DFT results

crystal; method; remark; static relative permittivity
amorphous Si94Y6 oxynitride with 94% N; DFT (r2SCAN); a learned potential made the glass; 8.95
a-Hf-Ta-Zr-O (cation ratio Hf:Ta:Zr = 64:26:10); DFT (r2SCAN); a learned potential made the glass; 21.0